{"formula": "ScSn2SbS6", "sg": "P1, triclinic", "xc": "rev-vdW-DF2", "Debye average elastic wave velocity (vm) [km/s]": 2.28, "maximum speed of sound in any direction [km/s]": 4.60, "minimum sound velocity over all directions [km/s]": 1.60, "polycrystalline acoustic impedance [MRayl]": 15.6, "Cahill's glass limit of the phonon thermal conductivity at 300 K [W/mK]": 0.51}